First-principles data

isolated Mn adatom on Au(111) under 3% biaxial compressive strain
functional: r2SCAN+rVV10
nearest-neighbor Au distance at the saddle point of the minimum-barrier hop: 2.54 Å
elevation above the unadsorbed surface's outermost atom at the activated state of the easiest hop: 1.92 Å
Bader charge at the transition state of the lowest-barrier hop: 0.89 e
unsigned Hirshfeld spin moment of the adatom in the transition state for the easiest hop: 4.87 Bohr magnetons